| Compound | Symmetry | Theory | Result |
|---|---|---|---|
| AlZnCu4TiSc | P4/mmm | r²SCAN | DOS(E_F) 0.42 per eV per atom |
| Cu2GeS3 | Imm2 | r²SCAN | average Bader charge of Cu 0.55 e; average Bader charge of Ge 1.29 e; average Bader charge of S -0.80 e |